Simulation summary

We ran r2SCAN-D4//ωB97X-D3(BJ) on the SiH3⁺ + Ir⁻ ion-pair channel in gas-phase electron–Ir(SiH3) collisions (remark: not checked against measurements) and found that its thermodynamic threshold (T = 0 K) is 9.89 eV.

When gas-phase dissociative attachment (e + In(CF3)2 → CF3⁻ + In(CF3)) is calculated with r2SCAN-D4//ωB97X-D3(BJ) (remark: not checked against measurements), the thermodynamic threshold (T = 0 K) is -0.59 eV.

When gas-phase dissociative attachment (e + SiH2(NCO) → NCO⁻ + SiH2) is calculated with r2SCAN-D4//ωB97X-D3(BJ) (remark: not checked against measurements), the thermodynamic threshold (T = 0 K) is 0.90 eV.

When the gas-phase dissociative ionization e⁻ + Ta(NtBu)(NMe2)2 → Ta(NtBu)(NMe2) + NMe2⁺ + 2 e⁻ is calculated with B2GP-PLYP-D3(BJ)//ωB97X-D3(BJ) (remark: not checked against measurements; a ground state's spin is unsure; the ion is taken intact, though it has a lower isomer), the thermodynamic threshold (T = 0 K) is 12.77 eV.

We ran B2GP-PLYP-D3(BJ)//ωB97X-D3(BJ) on the gas-phase dissociative ionization e⁻ + TeCl(NMe2) → Te(NMe2)⁺ + Cl + 2 e⁻ (remark: not checked against measurements) and found that its thermodynamic threshold (T = 0 K) is 10.08 eV.

When the gas-phase dissociative electron attachment e⁻ + ZnH(NEtMe) → ZnH + NEtMe⁻ is calculated with r2SCAN-D4//ωB97X-D3(BJ) (remark: not checked against measurements), the thermodynamic threshold (T = 0 K) is 2.30 eV.

We ran r2SCAN-D4//ωB97X-D3(BJ) on the gas-phase electron-impact dissociative ionization ZrO + e⁻ → O⁺ + Zr + 2e⁻ (remark: not checked against measurements; a ground state's spin is unsure; an atom's spin-orbit lowering may be too small) and found that its thermodynamic threshold (T = 0 K) is 21.64 eV.

When the reaction WOCl3(g) + e⁻ → WOCl2⁻(g) + Cl(g) is calculated with PBE0-D3(BJ)//ωB97X-D3(BJ) (remark: not checked against measurements), the thermodynamic threshold (T = 0 K) is 1.94 eV.

We ran B2GP-PLYP-D3(BJ)//ωB97X-D3(BJ) on the gas-phase electron-impact dissociative ionization WOCl4(C2H4) + e⁻ → O⁺ + WCl4(C2H4) + 2e⁻ (remark: not checked against measurements; a ground state's spin is unsure) and found that its thermodynamic threshold (T = 0 K) is 19.62 eV.

When the gas-phase dissociative ionization e⁻ + Ir(MeCp)(cod) → Ir(cod)⁺ + MeCp + 2 e⁻ (cod: 1,5-cyclooctadiene) is calculated with B2GP-PLYP-D3(BJ)//ωB97X-D3(BJ) (remark: not checked against measurements), the thermodynamic threshold (T = 0 K) is 11.02 eV.

We ran ωB97M-V//ωB97X-D3(BJ) on dissociative electron ionisation of isolated WF4(OH) (products: WF4, OH⁺, 2 e⁻) (remark: not checked against measurements) and found that its thermodynamic threshold (T = 0 K) is 16.87 eV.

We ran PBE0-D3(BJ)//ωB97X-D3(BJ) on the gas-phase dissociative ionization e⁻ + AlMe3(NH3) → AlMe3 + NH3⁺ + 2 e⁻ (remark: not checked against measurements) and found that its thermodynamic threshold (T = 0 K) is 11.00 eV.

When the gas-phase ion-pair formation e⁻ + MgCl(OiPr) → MgCl⁻ + OiPr⁺ (rearranged) + e⁻ is calculated with CCSD(T)//ωB97X-D3(BJ) (remark: not checked against measurements), the thermodynamic threshold (T = 0 K) is 8.33 eV.

We ran PBE0-D3(BJ)//ωB97X-D3(BJ) on the gas-phase dissociative electron attachment e⁻ + IrO2 → IrO + O⁻ (remark: not checked against measurements; includes a large, rough spin-orbit shift; a ground state's spin is unsure) and found that its thermodynamic threshold (T = 0 K) is 3.91 eV.

When the electron-impact fragmentation of FeF2(CO)2 gas into the cation FeF(CO)2⁺ and the atomic anion F⁻ is calculated with B2GP-PLYP-D3(BJ)//ωB97X-D3(BJ) (remark: not checked against measurements), the thermodynamic threshold (T = 0 K) is 8.75 eV.

When the gas-phase dissociative electron attachment e⁻ + ZnMe(SiH3) → ZnMe⁻ + SiH3 is calculated with PBE0-D3(BJ)//ωB97X-D3(BJ) (remark: not checked against measurements), the thermodynamic threshold (T = 0 K) is 2.14 eV.